* B2 IrAl (space group Pm-3m), under uniaxial strain of +1.5% in the [001] direction, other dimensions fixed: DFT-LDA (remark: doubtful: the average over energy may be far from the value at the Fermi level itself, and can even change the other way) density of states within about 0.2 eV of the Fermi level 0.351 states/eV per atom
* Hf3B4 (space group Immm), at 5 GPa: r2SCAN meta-GGA density of states within about 0.2 eV of the Fermi level 0.310 states/eV per atom
* TiV2W (space group Immm): DFT (PBEsol) density of states within about 0.2 eV of the Fermi level 1.353 states/eV per atom, mean Fermi velocity 3.188 10⁵ m/s
* NiMo5Ir2 (space group P-4m2): r2SCAN meta-GGA density of states within about 0.2 eV of the Fermi level 0.978 states/eV per atom
* GeSiC (space group I-4m2), +3% biaxial strain in the (001) plane, other dimensions held: OFR2 density of states within about 0.2 eV of the Fermi level 0.059 states/eV per atom
* BaSrNi2Zn2Ge4 (space group C222), at 4 GPa: r2SCAN meta-GGA density of states within about 0.2 eV of the Fermi level 0.456 states/eV per atom
* TiCu3 (space group Pm-3m), with the lattice vectors of TiPd3: mBEEF density of states within about 0.2 eV of the Fermi level 1.100 states/eV per atom, mean Fermi velocity 2.880 10⁵ m/s, spin polarisation near the Fermi level 47.87 %, largest spin moment on one atom 1.269 μB
* RbNaLiNiO2 (space group I-4m2), with the lattice vectors of KNaLiNiO2: AM05 density of states within about 0.2 eV of the Fermi level 0.750 states/eV per atom, spin polarisation near the Fermi level -100 %, largest spin moment on one atom 0.739 μB
* La2YScGa4 (space group P4/mmm): DFT-LDA density of states within about 0.2 eV of the Fermi level 0.614 states/eV per atom
* Nb2MoO6 (space group P-31m): DFT-LDA density of states within about 0.2 eV of the Fermi level 0.703 states/eV per atom
* UFeGa5 (space group P4/mmm), +1% uniaxial strain parallel to [110]: DFT (PBEsol) density of states within about 0.2 eV of the Fermi level 0.875 states/eV per atom, spin polarisation near the Fermi level 3.20 %, largest spin moment on one atom 1.216 μB, energy relative to the unstrained cell 0.805 meV/atom, uniaxial stress, positive in tension 1.509 GPa
* Ca5PdCd4 (space group P4/mmm): DFT-LDA (remark: doubtful: the k-mesh, or the interpolation on it, may be too coarse) density of states within about 0.2 eV of the Fermi level 0.661 states/eV per atom
* NbRu2Ni (space group P4/mmm), -1.2% equibiaxial strain in (100): OFR2 density of states within about 0.2 eV of the Fermi level 0.824 states/eV per atom, mean Fermi velocity 4.287 10⁵ m/s
* ScHfAu4 (space group C2/m), strained +4.5% in shear between [001] and [010]: BLYP density of states within about 0.2 eV of the Fermi level 0.261 states/eV per atom
* Ni3AgCuIn3 (space group Pmm2), with the lattice vectors of Ni3AgCuAl3: DFT-LDA density of states within about 0.2 eV of the Fermi level 0.426 states/eV per atom
* TaW2BC (space group Pmc2_1): HSE06 hybrid DFT density of states within about 0.2 eV of the Fermi level 0.396 states/eV per atom